Computed values

## AlBGa₂Sb₄ (No. 156), +2% biaxial strain parallel to (0001)
MACE-MPA-0 (machine-learned potential) results
remark: without LO-TO splitting
top zone-centre optical mode: 444 cm⁻¹

## HfZr2O6 (Cm)
MACE-MPA-0 (machine-learned potential) results
remark: without LO-TO splitting
top zone-centre optical mode: 717 cm⁻¹